Q: What does DFT (PBEsol) give for a rhodium atom occupying a cobalt lattice site (site 2 of 3) in Ir2Co5 (R-3m, rhombohedral) (5% Rh)?
A: The density of states within about 0.4 eV of the Fermi energy is 1.293 states/eV per atom, the spin polarization near the Fermi level is -27.73 %, the M_tot per cell is 32.92 μB and the maximum atom-resolved spin moment is 1.732 μB.

Task: estimate the r2SCAN+D3(BJ) result for Ba2MgAu4Si3 (P-4m2, tetragonal).
Answer: density of states within about 0.4 eV of the Fermi energy 0.390 states/eV per atom

Q: What does HSE06 hybrid DFT give for Ga substituting for Zn (6-fold site) in TaZn2 (P63/mmc) (12.5% Ga)?
A: The density of states within about 0.4 eV of the Fermi energy is 0.295 states/eV per atom.

Task: estimate the MS-B86bl result for ordered Ag2Al0.5Ga0.5 (Pmc21, orthorhombic).
Answer: density of states within about 0.4 eV of the Fermi energy 0.275 states/eV per atom

Task: estimate the DFT (PBEsol) result for PtPd6Au (P4/mmm, tetragonal).
Answer: density of states within about 0.4 eV of the Fermi energy 1.561 states/eV per atom

Q: What does rMS-RPBEl give for a gold atom occupying a silver lattice site (site 2 of 3) in Co5Ag3 (P3m1, trigonal) (16.7% Au)?
A: The density of states within about 0.4 eV of the Fermi energy is 0.781 states/eV per atom, the spin polarization near the Fermi level is -63.75 %, the M_tot per cell is 18.44 μB and the maximum atom-resolved spin moment is 2.001 μB.

Task: estimate the HSE06 hybrid DFT result for RuRhPtAl3 (Amm2, orthorhombic).
Answer: density of states within about 0.4 eV of the Fermi energy 0.165 states/eV per atom

Task: estimate the r2SCAN meta-GGA result for a selenium atom occupying a tellurium lattice site (site 1 of 3) in Sc4SiTe3 (P2/c, monoclinic) (1 in 12).
Answer: density of states within about 0.4 eV of the Fermi energy 0.451 states/eV per atom

Task: estimate the r2SCAN meta-GGA result for HfV6Ga6 (Immm).
Answer: density of states within about 0.4 eV of the Fermi energy 0.792 states/eV per atom

Q: What does DFT (PBEsol) give for HfZrCo2Zn2 (Pm, monoclinic)?
A: The density of states within about 0.4 eV of the Fermi energy is 0.598 states/eV per atom and the E_mix (ref. ZrCoZn and HfCoZn, both Cmcm) is 1.001 meV/atom.

Task: estimate the HSE06 hybrid DFT result for Ti5In2Bi (I4/mmm, tetragonal).
Answer: density of states within about 0.4 eV of the Fermi energy 0.584 states/eV per atom

Task: estimate the HSE12s result for a neutral missing palladium atom in YPd4Ga8 (C2/m, monoclinic) (26-atom cell).
Answer: density of states within about 0.4 eV of the Fermi energy 0.269 states/eV per atom

Task: estimate the r2SCAN meta-GGA result for an ultrathin sheet of VSe5 (remark: doubtful).
Answer: density of states within about 0.4 eV of the Fermi energy 0.206 states/eV per atom

Q: What does r2SCAN meta-GGA give for ScPt2Ga7 (Fmmm, orthorhombic)?
A: The density of states within about 0.4 eV of the Fermi energy is 0.255 states/eV per atom.

Q: What does r2SCAN meta-GGA give for Y2Pd5Si2 (P4/mmm, tetragonal)?
A: The density of states within about 0.4 eV of the Fermi energy is 0.330 states/eV per atom.

Q: What does r2SCAN meta-GGA give for Nb4AsP3 (Cm)?
A: The density of states within about 0.4 eV of the Fermi energy is 0.243 states/eV per atom.

Task: estimate the HSE06 hybrid DFT result for Nb substituting for Ti in TiCo2Al2 (I4/mmm) (1 in 5) (remark: doubtful: it relaxed to a cell whose proportions differ from the given one's by over 8%).
Answer: density of states within about 0.4 eV of the Fermi energy 0.394 states/eV per atom, spin polarization near the Fermi level -13.77 %, M_tot per cell 16.62 μB and maximum atom-resolved spin moment 1.842 μB

Q: What does r2SCAN+D3(BJ)-ATM give for In4Ga3Te6Se (P-1)?
A: The density of states within about 0.4 eV of the Fermi energy is 0.422 states/eV per atom.

Q: What does r2SCAN meta-GGA give for a tungsten atom occupying a niobium lattice site in TaNbN (P-3m1, trigonal) (1 in 8)?
A: The density of states within about 0.4 eV of the Fermi energy is 0.439 states/eV per atom.

Task: estimate the HISS result for Ag substituting for Ta (3-fold site) in TaN (P-62m) (11.1% Ag).
Answer: density of states within about 0.4 eV of the Fermi energy 0.172 states/eV per atom

Task: estimate the DFT-LDA result for HfTiAsP (P-6m2, hexagonal).
Answer: density of states within about 0.4 eV of the Fermi energy 0.354 states/eV per atom

Q: What does HSE06 hybrid DFT give for a neutral missing molybdenum atom in Ta3Mo2 (R-3m, rhombohedral) (35-atom cell)?
A: The density of states within about 0.4 eV of the Fermi energy is 0.619 states/eV per atom.

Task: estimate the HISS result for a tin atom occupying a nickel lattice site in Ti2Ni (Fd-3m, cubic) (1 in 8).
Answer: density of states within about 0.4 eV of the Fermi energy 0.416 states/eV per atom

Task: estimate the HSE06 hybrid DFT result for IrPtCuAl (F-43m, cubic) (remark: doubtful).
Answer: density of states within about 0.4 eV of the Fermi energy 0.247 states/eV per atom